r²SCAN run on wurtzite GaN [P63mc], pair made of substitutional zinc on the gallium site and substitutional sulfur on the nitrogen site, charge 0, Cs symmetry finished: mean S–Ga distance (defect S to 3 Ga neighbours) = 2.231 angstrom, total spin magnetic moment = 0 μ_B
PBEsol at r2SCAN's lattice run on cubic GaAs, pair made of substitutional tin on the gallium site and substitutional sulfur on the arsenic site, charge 0, C3v symmetry (remark: the structure may be metastable in r2SCAN) finished: mean bond length d_S–Ga from the defect S to its 3 nearest Ga atoms (64-atom host supercell, 1×1×1 k-mesh) = 2.372 angstrom